Calculated properties

rev-vdW-DF2 run on bare TiN(100), ordered monolayer of the sulfonic acid C6H6O3S (R-SO3H → RSO3* + ½ H2, R = phenyl) (remark: not checked against measurements; a small difference, which magnifies errors) finished: energy change per molecule added on taking the packing density from 3.20 to 3.74 per nm² (negative if energy is released) = -1.8 eV, energy change per molecule added on taking the packing density from 3.74 to 4.48 per nm² (negative if energy is released) = -2.0 eV
rev-vdW-DF2 run on N adatom on Rh(111) with 1.9 MeCp per nm² preadsorbed, supercell area of 1.57 nm² (remark: this method missed its lab check on clean surfaces; the clean surface's cell may differ in width) finished: shift in adsorption energy vs. the clean surface (positive if weaker) = 0.00 eV
HSE06-D3(BJ)//r2SCAN+rVV10 run on (101) surface of α-cristobalite SiO2 with 4.9 Q³ silanols per nm², reaction O-AlEt2* + OH → O-AlEt(CH2CH2)* + H2O (hydrogen abstraction by a radical; following O-H* + AlEt3 → O-AlEt2* + C2H6; the grafted Al is bonded to one O and one OH of the surface), cell area 1.63 nm² finished: calculated E_LUMO − E_HOMO of the thin slab before the step (surface states counted) = 5.11 eV, position of the slab's highest filled level on the vacuum scale prior to the reaction step = -6.53 eV, lowest unoccupied energy level of the starting slab with respect to vacuum = -1.42 eV, calculated thin-slab band gap with surface states for the product surface after any gaseous product has desorbed = 3.16 eV, ε_HOMO of the product slab relative to the vacuum level after removal of any volatile product = -4.66 eV, post-reaction slab LUMO (vs. vacuum, any volatile product removed) = -1.50 eV
PBEsol on HSE06 geometries run on ZrHfO4 (Pc, No. 7), substitutional Sr on the Hf site complexed with substitutional Sr on the Hf site, polar orthorhombic phase, Hf and Zr in alternate (001) planes, charge -1, spin 1/2, about C1 symmetry, nucleus: Sr with 8 O at 2.34 to 3.08 Å, part of the defect, 3.51 Å from the atom with the most spin (remark: this charge is never the stable one) finished: ⁸⁷Sr quadrupolar coupling constant CQ = 77.2 MHz, Voronoi spin population of the atom = 0.000 electrons
PBEsol run on Pt (Fm-3m, No. 225), V solute substituting for Pt at the 60° dislocation with Burgers vector 1/2⟨110⟩, dislocation with b = 1/2⟨110⟩ lying along ⟨110⟩ in the (111) slip plane, defect–image distance 8.3 Å along the line finished: V nearest-neighbour distance at the dislocation core = 2.65 angstrom, q_Löwdin(V) at the dislocation core = 0.36 e, distance r from the core center, most stable site = 5.3 angstrom, excess Voronoi volume of its most stable site in the clean dislocation core = -1.1 %
DD-RSH-CAM run on zinc-blende ZnS (F-43m, No. 216), substitutional Ge on the Zn site finished: Ge–S nearest-neighbour bond length for charge -1 = 2.48 angstrom, Ge off-site displacement, q = -1 = 0.94 angstrom
HSE06 ΔSCF on r2SCAN+rVV10 geometries run on clean α-Al2O3(0001) surface, F atom (bonded to Si) of intact adsorbed SiF2, coverage 0.73 × 10¹⁴ cm⁻² (remark: its lab check passed, but had no case like this; partly dissociated, with a bond stretched by over 18%; at best metastable, as a reacted form is lower) finished: F 1s BE (vs. E_vac of the adsorbate-free surface, one-point calibration to experiment) = 690.76 eV
ωB97M-V/SMD//B3LYP-D4 run on wet-etch cleavage of the Si–Sb linkage in SiH2(OH)–SbH2 by NH2O⁻ in aqueous solution, a cluster model for antimony-doped silicon, 3 extra explicit H2O, [etchant] = 1 M, associative pathway (remark: this method missed its lab check) finished: product complex (PC) electronic energy relative to infinitely separated reactants = -130.8 kJ/mol
PBEsol on r2SCAN geometries run on an extra Ga atom in amorphous Ta40W35Si25, relaxed from the largest voids, mean over sites (remark: the same calculation in r2SCAN missed its lab check; a learned potential made the glass; other atoms move most in some hops; some hops don't start from their lowest state; the glass settled further at some sites; single hops understate the barrier to diffusion) finished: lowest hopping barrier (single jump) = 1.21 eV
r²SCAN run on Mo2C (Pbcn, No. 60), migration of the Os interstitial, setting with a shortest and b longest finished: QTAIM charge of Os in the ground-state configuration = -0.45 e, m_Os, lowest-energy state = 0 μ_B, defect relaxation volume in the ground state = 17.1 Å^3, nearest osmium-carbon separation in the lowest-energy state = 2.21 angstrom, nearest osmium-molybdenum separation in the lowest-energy state = 2.29 angstrom
r2SCAN-D4/SMD//B3LYP-D4 run on aqueous hydrolysis of the Si-O bond of Si(OH)2-O in the ring Si(OH)2O(SiH2O) (a cluster model of strained SiO2), assisted by NH3, 3 extra explicit H2O, [etchant] = 1 M, associative pathway (remark: this method missed its lab check; the change with temperature is unreliable) finished: per-bond log10 TST rate (rate in s⁻¹) for 1 M etchant at T = 80 °C = 9.0
r2SCAN+rVV10 run on SnF4(001), reaction Sn* + 4 F* + HBr(g) → Sn vacancy + SnF3Br(g) + HF(g) at a top Sn atom (originally bonded to 6 F), 1.65 nm² cell (remark: this method missed its lab check on which materials etch) finished: energy of the overall reaction per atom removed = 3.95 eV
r2SCAN-D4//ωB97X-D3(BJ) run on exchange reaction WH2Cl4(g) + SiH4(g) → WH3Cl3(g) + SiH3Cl(g) (remark: not checked against measurements) finished: reaction enthalpy ΔHr (298 K) = -32.9 kJ/mol
HISS run on fluorine substituting for oxygen in amorphous indium gallium zinc oxide (In:Ga:Zn = 3:1:2), at an O position whose bonds measured 1.93 and 1.94 Å to Zn and 2.05 Å to In before the defect was introduced (remark: a learned potential made the glass; not checked against measurements; one site in one model) finished: Fermi level, counted upwards from the conduction band minimum, at which the ion takes two electrons and parts into a neutral O vacancy and a distant ion (charge +1) = 0.48 eV
r2SCAN ΔSCF on HSE06 geometries run on polar-oriented GaN with SiO2 overlayers, N atom (bonded to 4 Ga at 1.88 to 1.98 Å; 2.8 Å from the defect's centre; 1.4 Å into the GaN from the interface at the Ga face (0001) of GaN) at an O vacancy with added F (charge +1; 1.0 Å into the amorphous SiO2 from the interface at the Ga face (0001) of GaN) in a stack (remark: atoms' shifts narrowly missed their lab check; one small model of the interface) finished: XPS binding-energy shift of N 1s from the same atom's defect-free value = 1.13 eV
HSE06 ΔSCF on r2SCAN geometries run on baddeleyite-type HfO2, substitutional La on the Hf site complexed with substitutional W on the Hf site, charge +1, atom: O with 1 W at 1.86 Å, 1 Hf at 2.23 Å and 1 La at 2.48 Å, 1.9 Å from the defect (remark: such values missed their lab check) finished: O 1s core-level shift relative to the same site in the perfect crystal = 0.83 eV, O 1s core-level binding energy shift relative to the average over O sites in the perfect crystal = 0.57 eV
r²SCAN run on zinc-blende GaAs (F-43m), Mg on Ga's site next to interstitial Li, charge 0, C2v symmetry, local vibrational mode: the highest of 6, shared by the defect's Mg and Li finished: mode kinetic energy fraction on the defect Li = 0.75, mode kinetic energy fraction on the defect Mg = 0.16, fraction of the mode's kinetic energy on one As atom 2.48 Å from the defect Li atom = 0.03, vibration angle of the defect's Li atom from a ⟨100⟩ direction = 17 °
PBEsol molecular dynamics run on rearranged form of bare β-Si3N4(0001), one impact of a neutral 5 eV H atom, incident along the normal, aimed at a point 0.1 Å from the highest Si atom, on a line that passes 0.10 Å from Si 0.6 Å below the top and 1.66 Å from N at the top, slab at 0 K (remark: not checked against measurements; one trajectory, not a mean) finished: number of target bonds broken and not re-formed = 0.00
HSE06-D3(BJ)//r2SCAN+rVV10 run on Si(100)-2×1 slab with the dangling bond of every dimer atom saturated by one H, reaction Si-H* + Zr(NEtMe)4 → Si-Zr(NEtMe)3* + HNEtMe (ligand exchange on a hydrogen-ended surface), cell area 1.18 nm² (remark: not checked against measurements; the saddle covers only part of the step) finished: overall activation energy (maximum energy increase from any state to any later state, including desorption) = 0.48 eV
LAK on r2SCAN geometries run on amorphous ternary oxide containing indium and zinc in a mole ratio of 1 to 3, Zn atom (bonded to 4 O at 1.97 to 2.14 Å), undefected host, quenched structure no. 6 (remark: such values missed their lab check; a learned potential made the glass) finished: ⁶⁷Zn quadrupolar coupling constant C_Q = 18.7 MHz
binary-encounter-Bethe (BEB) theory on G0W0 levels//ωB97X-D3(BJ) run on gaseous SbHMe2, name: hydridodimethylantimony (remark: this method missed its lab check) finished: maximum total electron ionization cross section σ_max = 12.0 Å²
r2SCAN with semicore states run on amorphous 1:1:4 indium-gallium-zinc oxide, In atom (bonded to 5 O at 2.06 to 2.27 Å), undefected host, quenched structure no. 6 (remark: such values missed their lab check, which had only other elements; a learned potential made the glass) finished: ¹¹⁵In C_Q = -316 MHz
LAK on r2SCAN geometries run on amorphous Ga-Zn oxide (Ga:Zn = 5:1), Ga atom (bonded to 5 O at 1.86 to 2.13 Å) (the lower in coupling of 2 such), defect-free, quenched sample 8 (remark: such values missed their lab check; a learned potential made the glass) finished: gallium-71 quadrupolar coupling C_Q = -16.5 MHz
HSE06 run on wurtzite AlN, substitutional Ga on the Al site complexed with substitutional Y on the Al site, charge +1, spin 1/2, about C1 symmetry, nucleus: N with 4 Al at 1.85 to 1.91 Å, 2.79 Å from the atom with the most spin finished: spin-up minus spin-down p occupation in the atom's PAW sphere = 0.050 electrons
r²SCAN run on GaAs (F-43m) at a substitutional P doping level of 6.9×10²⁰ cm⁻³ (As-site dopant fraction x = 3.12%), neutral dopants arranged periodically, fixed undoped r2SCAN cell, without spin-orbit interaction (remark: the same calculation in HSE06 missed its lab check) finished: calculated doping-induced band gap change between the host-like band edges = 0.010 eV
CCSD(T)//ωB97X-D3(BJ) run on the gas-phase ion-pair formation e⁻ + AsMe2(NHtBu) → AsMe(NHtBu)⁺ + CH3⁻ + e⁻ (remark: not checked against measurements) finished: thermodynamic energy threshold E_thr at 0 K = 8.85 eV
r2SCAN-D4/SMD//B3LYP-D4 run on the aqueous oxidation of the Si-Si bond of SiH2-Si on an edge of a ten-atom cage cut from silicon and capped with H, as on a (100) face (a cluster model of silicon) by peracetic acid with HF, 3 further explicit waters, etchant at 1 mol/L, its parts already together, multistep oxidation (remark: this method missed its lab check; the change with temperature is unreliable) finished: base-10 logarithm of the per-bond Eyring rate in s⁻¹ at 80 °C and a pre-associated etchant concentration of 1 mol L⁻¹ = -4.9
rev-vdW-DF2 run on loss of CH3 from adsorbed Ta(CH3)3Cl2, giving Ta(CH3)2Cl2* and CH3*, on Si-terminated TaSi2(10-12) already carrying 3.9 N(CH3)2 per nm², supercell area of 1.53 nm² (remark: this method missed its lab check on clean surfaces' barriers; the layer rearranges into a higher form than its reference, and a lower one may exist; getting through the layer probably has a higher barrier) finished: ETS − EIS, with the adsorbed reactant as initial state = 2.21 eV, apparent activation barrier, referenced to the gas-phase reactant = 1.73 eV
r2SCAN ΔSCF on r2SCAN+rVV10 geometries run on clean monoclinic ZrO2(-111) surface, surface Zr atom (bonded to 6 O, and to O of the adsorbate; 1.1 Å below the adsorbate-free surface's top heavy atom) beside reacted SOCl2 (split into ClOS (on O and Zr) and Cl (on Zr)), coverage 0.75 × 10¹⁴ cm⁻² (remark: its lab check passed, but had no case like this; other products may be lower; less sure for a transition metal in a compound) finished: Zr 3d5/2 binding energy shift relative to the substrate peak = 0.20 eV, initial-state contribution to the Zr 3d5/2 core-level shift relative to the substrate peak = 0.16 eV, screening component of the substrate-referenced zirconium 3d5/2 binding-energy shift = 0.04 eV
HSE06 run on diamond-cubic Ge (Fd-3m), Nb on Ge's site, at the measured lattice, charge -1, spin 1, about Td symmetry, nucleus: Ge with 4 Ge at 2.44 to 2.45 Å, 4.04 Å from the atom with the most spin, mean of 12 alike finished: Voronoi spin population of the atom = 0.012 electrons, atomic s spin population ρs (PAW sphere) = 0.004 electrons, spin-up minus spin-down p occupation in the atom's PAW sphere = 0.005 electrons
RPBE on rescaled PBEsol geometries run on Co (P6_3/mmc, No. 194), decohesion at a (0001) layer of interstitial oxygen atoms, 4.78 O atoms/nm² (1 per 4 primitive surface cells), charge-neutral supercell, cleaved between atomic layers 1.98 Å apart (remark: not checked against measurements) finished: relaxed ΔW_sep per O atom (bulk-to-surface E_seg, negative if embrittling) = -2.75 eV, relaxed (W_sep − W_sep,pure)/W_sep,pure = -52.9 %, relaxed work of separation W_sep (both surfaces combined) = 1.788 J m-2
rev-vdW-DF2 run on the reaction Rh(CH2CHCH2)(CO)2* → Rh(CH2CHCH2)(CO)* + CO* on Si-terminated MnP-type RhSi(011) (axes b < a < c) precovered with 3.8 N(CH3)2 per nm², 1.58 nm² cell (remark: this method missed its lab check on clean surfaces' barriers) finished: ETS − EIS, with the adsorbed reactant as initial state = 0.84 eV, apparent activation barrier, referenced to the gas-phase reactant = -1.30 eV